DFT results

When Sr2HfTiO6 [I4/m, tetragonal] (-3% biaxial strain parallel to (001)) is calculated with PBEsol, the strain energy Es is 24.16 meV per atom and the mean in-plane stress σ∥ (positive = tensile) is -10.33 GPa.